DFT results

When the ligand detachment step [Al(CH3CH(CH2)CH3)(Me-amd)]_ad → [Al(CH3CH(CH2)CH3)]_ad + [Me-amd]_ad on the Al/Ir-terminated IrAl(110) slab (Me-amd: N,N'-dimethylacetamidinate) is calculated with harmonic transition-state theory on rev-vdW-DF2 (remark: this method missed its lab check on barriers), the log10(kf/s⁻¹) at 200 °C is 4.5, the log10(kf/s⁻¹) at 300 °C is 5.9, the log10(kf/s⁻¹) at 400 °C is 6.9 and the log10 of the reverse rate constant in s⁻¹ at 300 °C, per site at unit coverages is 7.5.
When an O atom (bonded to 4 In at 2.13 to 2.38 Å) in amorphous In-Ga-Zn-O (In:Ga:Zn = 2:1:1) (melt-quench model no. 7, without defects) is calculated with r²SCAN with semicore states (remark: such values missed their lab check; a learned potential made the glass; the sign means little, as η is near 1), the C_Q (e²qQ/h) of ¹⁷O is 0.86 MHz.
We ran LAK on r²SCAN geometries on a Ga atom (bonded to 4 O; 2.38 Å from the defect) at interstitial H (charge +1; as a hydroxyl; nearest metals Ga at 2.4 Å, Ga at 2.5 Å, In at 2.5 Å, In at 2.6 Å and Zn at 3.3 Å) in amorphous InGaZnO4 (remark: such values missed their lab check; a learned potential made the glass) and found that its ⁷¹Ga quadrupole coupling constant (C_Q) is -11.2 MHz.
We ran PBEsol on an isolated Ru adatom on Ru(0001) with 0.25 ML of Mg substituted into the surface layer (remark: the added element's arrangement is assumed) and found that its shortest distance to an Ru atom at the most stable adsorption site is 2.36 Å, its adsorption height at the most stable site, measured from the clean surface's topmost atom is 1.00 Å, its atoms-in-molecules (AIM) charge at the lowest-energy site is -0.36 e and its Hirshfeld spin moment (absolute value) of the adsorbed atom at its global-minimum adsorption site is 0.00 μ_B.
We ran harmonic transition-state theory on rev-vdW-DF2 on scission of chemisorbed SiBr into Br and Si adatoms on Si-terminated TaSi2(10-12) (remark: this method missed its lab check on barriers; the saddle has no imaginary mode on a rigid slab; an earlier saddle may be higher) and found that its log10(kf/s⁻¹) at 200 °C is 7.1, its log10(kf/s⁻¹) at 300 °C is 8.1, its log10(kf/s⁻¹) at 400 °C is 8.7 and its log10 of the reverse rate constant in s⁻¹ at 300 °C, per site at unit coverages is 6.9.
We ran r2SCAN on an In atom (bonded to 5 O; 3.98 Å from the defect) at an O vacancy holding one H (charge -1; as H on metal; the missing O was bonded to 1 In and 3 Zn; nearest metals In at 1.9 Å, Zn at 1.9 Å, Zn at 2.3 Å, Zn at 2.4 Å and Zn at 3.6 Å) in amorphous In-Zn-O with In:Zn = 1:2 (remark: not checked against measurements; a learned potential made the glass; it may ionize in a larger cell; metals trap two of the electrons, and in HSE06 such forms are almost never as stable as charge +1; without the cell's charged background, about 0.2 eV higher per unit of positive charge; with the core hole its sign may differ) and found that its initial-state chemical shift of the In 1s binding energy from its mean in the defect-free film is 0.37 eV and its change in the atom's initial-state In 1s binding energy on introducing the defect is 0.18 eV.
We ran HSE06 (partly with r²SCAN force constants) + T-matrix and Boltzmann transport on a Fe_i center in corundum-type Ga2O3 (defect conc. 1E20/cm3, q = +2, 4 unpaired e⁻, excl. free-carrier scattering) (remark: the same calculation in r2SCAN missed its lab check on dopants that give free carriers; the defect's scattering is probably a little low; leaves out scattering by the defect's spin or reorientation) and found that its mean phonon-defect scattering rate at 1.5 THz (force-constant perturbation only) is 7.5 ns⁻¹, its mean phonon-defect scattering rate at 2 THz (force-constant perturbation only) is 29 ns⁻¹, its mean phonon-defect scattering rate at 3 THz (force-constant perturbation only) is 170 ns⁻¹, its mean phonon-defect scattering rate at 4 THz (force-constant perturbation only) is 160 ns⁻¹, its mean phonon-defect scattering rate at 6 THz (force-constant perturbation only) is 130 ns⁻¹ and its mean phonon-defect scattering rate at 8 THz (force-constant perturbation only) is 220 ns⁻¹.
When adsorbed CCN on Co/Si-terminated CoSi(100) is calculated with rev-vdW-DF2, the minimum bond length from adsorbed-species carbon to surface silicon is 1.84 Å, the minimum bond length from adsorbed-species carbon to surface cobalt is 2.13 Å, the minimum bond length from adsorbed-species nitrogen to surface cobalt is 2.18 Å, the carbon–carbon bond length in the adsorbate is 1.40 Å and the d_C–N of the adsorbed species is 1.19 Å.
We ran PBEsol ΔSCF on r²SCAN geometries on a Si_Hf center in zircon-type HfSiO4 (charge -2, atom: O with 2 Si at 1.63 to 1.91 Å and 1 Hf at 2.22 Å, 1.9 Å from the defect) (remark: such values missed their lab check) and found that its O 1s core-level shift relative to the perfect crystal is -0.57 eV.
We ran HISS on the oxygen vacancy near the interface of nitridation-treated SiO2 on the polar surfaces of 4H-SiC (SiO2/C-face 4H-SiC(000-1) after nitridation, within the amorphous SiO2 layer 1.5 Å from interface 2, bonded neighbors of the site: 2 Si) (remark: one site in one model; shallow levels aren't counted) and found that its stable charge state at the VBM of 4H-SiC is 2 e and its q at EF = E_CBM (4H-SiC) is 0.00 e.
We ran transition-state theory on optB88-vdW//r²SCAN+rVV10 on the reaction Mo(CO)6 → Mo(CO)5* + CO* at a full inhibitor layer of 1,3-dimethylimidazol-2-ylidene (bound by IMe → C5H7N2* + ½ H2; 3.4 per nm²) on clean W(110) surface (lateral cell area 1.48 nm², under 10 Pa of gas) (remark: not checked against measurements; from a constrained structure, not a true saddle; other bonds change too; the top may be a constrained point on the way into the layer; with estimated vibrations) and found that its Arrhenius activation energy at 250 °C, relative to the adsorbed state is 0.18 eV, its log10 k_fwd (k_fwd in s⁻¹, adsorbed reactant) at 250 °C is 10.3, its log10(k_−1/s⁻¹) for the reverse step at 250 °C is -5.7 and its log10 of the reactive sticking probability at 250 °C is -0.6.
We ran PBEsol on HSE06 geometries on a V_Hf center in ferroelectric orthorhombic HfO2 (charge -3, spin 1/2, about C1 symmetry, nucleus: Hf with 7 O at 2.03 to 2.26 Å, 3.2 Å from the atom with the most spin) (remark: this charge is never the stable one; the electron may be partly the host's own; the isotropic part lacks core polarization) and found that its isotropic hyperfine coupling constant of ¹⁷⁷Hf is -3.50 MHz and its dipolar ¹⁷⁷Hf hyperfine coupling constant T (A∥ = a_iso + 2T) is -0.15 MHz.
We ran HSE06 on r²SCAN+rVV10 geometries on a free-standing (010) slab of polar orthorhombic (Pca21) ZrO2 with 8 cation layers (polar c axis, coverage of 2 H2O per 27 Å² on each face) (remark: not checked against measurements) and found that its formation energy relative to monoclinic P21/c bulk and gas-phase H2O at 0 K is 51.0 meV per cation and its total energy of the corresponding bulk phase relative to the bulk m-phase (P21/c) is 62.7 meV per cation.
We ran transition-state theory on optB88-vdW//r²SCAN+rVV10 on the reaction O-H* + SiMe2(tBu)(NMe2) → O-SiMe2(tBu)* + HNMe2 (SiMe2(tBu)(NMe2) = (tert-butyl)(dimethylamino)dimethylsilane) on OH-terminated amorphous Al2O3 (7.2 OH nm⁻²) (lateral cell area 1.11 nm², under 10 Pa of gas) (remark: r2SCAN+rVV10 missed its lab check on sticking probabilities; one patch of a glass that a learned potential made; the saddle may be that of another motion; the slab has a lower form) and found that its Arrhenius activation energy at 250 °C, relative to the adsorbed state is 1.30 eV, its log10 k_fwd (k_fwd in s⁻¹, adsorbed reactant) at 250 °C is -1.5, its log10(k_−1/s⁻¹) for the reverse step at 250 °C is -5.5 and its log10 of the reactive sticking probability at 250 °C is -9.4.
When the initial uptake of isopropoxodimethylaluminium after the inhibitor acetic acid (100 Pa; a layer with a one-molecule gap in each cell wherever it stays) on bare Cu(111) vs. a-Al2O3 (7.2 OH/nm²) (partial pressure of the precursor: 10 Pa) is calculated with transition-state theory on rev-vdW-DF2//r²SCAN+rVV10 (no better than guessing on published processes) (remark: this method missed its lab check on sticking probabilities; first steps on ideal surfaces, not a film's selectivity; one patch of a glass that a learned potential made; the slab has a lower form; this approach missed its lab check on selectivity; uptake on Al2O3 may be too low; uptake on Cu(111) may be too low), the log10 of the uptake rate ratio of Cu(111) to Al2O3 at 150 °C is 9.4 and the log10 of the uptake rate ratio of Cu(111) to Al2O3 at 250 °C is 8.0.
When a Fe_i center in rhombohedral MoS2 is calculated with r²SCAN+rVV10 with HSE06 band edges (remark: a lower state may be missing; a charge may not be stable), the zero-phonon line for hole capture in charge state 0 is 1.13 eV, the Franck-Condon shift dFC for capture of a hole by a center of charge 0 is 0.49 eV and the emission linewidth at room temperature for hole capture by the 0 charge state is 0.39 eV.
When electron ionization of gaseous Ru(CO)4(OH2) with neutral loss of Ru(CO)3(OH2) to leave CO⁺ and 2 free electrons is calculated with ωB97M-V//ωB97X-D3(BJ) (remark: not checked against measurements), the thermochemical threshold Eth(0 K) is 15.23 eV.
When O on N's site at the threading screw (c-type) dislocation in GaN [P63mc] (Burgers vector [0001], line along [0001], lowest core structure found, one defect per 10.4 Å of line) is calculated with r2SCAN, the shortest interatomic distance to O at the core in charge state +1 is 1.84 Å, the q_Löwdin(O) at the dislocation core, defect charge q = +1 is -0.70 e, the distance of the lowest-energy site from the dislocation core centre, charge state +1 is 1.9 Å and the excess Voronoi volume, in the undecorated dislocation core, of the lowest-energy site for defect charge +1 is 7.3 %.
When H_i–V_Al in w-AlN (charge 0, spin 1, about Cs symmetry, nucleus: Al with 4 N at 1.87 to 1.89 Å, 1.89 Å from the atom with the most spin, mean of 2 alike) is calculated with r²SCAN on HSE06 geometries (remark: the isotropic part lacks core polarization), the isotropic component of the aluminum-27 hyperfine interaction is -11.8 MHz and the ²⁷Al anisotropic hyperfine constant b (A∥ = a + 2b) is 0.69 MHz.
When a Ga atom (bonded to 4 O; 3.09 Å from the defect) at an O vacancy (charge +2; the missing O was bonded to 2 In and 2 Zn; nearest metals Zn at 2.2 Å, Zn at 2.7 Å, In at 2.9 Å, Ga at 3.1 Å and Ga at 3.1 Å) in amorphous In-Ga-Zn oxide (In:Ga:Zn = 3:1:1) is calculated with LAK on r²SCAN geometries (remark: such values missed their lab check; a learned potential made the glass), the ⁷¹Ga quadrupole coupling constant (C_Q) is 7.4 MHz.
We ran CCSD(T)//ωB97X-D3(BJ) on gaseous RuOF2 (name: difluorooxoruthenium) (remark: not checked against measurements) and found that its vertical ionisation energy (VIE) is 10.75 eV, its vertical electron affinity is 2.02 eV, its EA_ad is 2.52 eV and its anion vertical detachment energy is 2.85 eV.
We ran PBE0-D3(BJ) on the gas-phase reaction AlH2(iBu) → AlH3 + Me2C=CH2 (remark: the same calculation in ωB97M-V missed its lab check; the saddle lies below the separated products) and found that its one-step activation enthalpy at 298 K is 85.5 kJ mol⁻¹ and its single-step entropy of activation, ΔS‡, at 298 K and 1 bar is -17 J/(mol K).
When dissociation of adsorbed WO2F2 into WOF2* and O* on Si-terminated t-WSi2(112) (tetragonal) is calculated with harmonic transition-state theory on optB88-vdW//rev-vdW-DF2 (remark: the same calculation in rev-vdW-DF2 missed its lab check on barriers; the surface itself rearranges), the log10 of the reverse rate constant in s⁻¹ at 300 °C, per site at unit coverages is 9.9.
When the aqueous cleavage of the Si-O bond of SiF2-O in the ring SiF2O(SiH2O)2 (a cluster model of strained SiO2) by F⁻ (explicit solvation by 3 further H2O, 1 mol dm⁻³ etchant, by an associative mechanism) is calculated with DLPNO-CCSD(T)/CBS//B3LYP-D4 plus ωB97M-V/SMD solvation (remark: this method missed its lab check), the ΔGRC relative to isolated reactants (T = 25 °C) is 17.8 kJ mol⁻¹, the Gibbs energy change from the separated reactants to the first intermediate (adduct) at 25 °C is 1.3 kJ mol⁻¹, the ΔG‡(TS2) with respect to the separated reactants for Si–O bond formation at 25 °C is 13.6 kJ mol⁻¹, the ΔG(IM2) relative to isolated reactants (adduct, T = 25 °C) is 2.7 kJ mol⁻¹, the Gibbs energy ΔG at 25 °C of the third TS referenced to the separated reactants (Si–O bond rupture accompanied by 3 hydrogen transfers) is 48.7 kJ mol⁻¹ and the Gibbs free energy of the product complex relative to the separated reactants at 25 °C is -20.5 kJ mol⁻¹.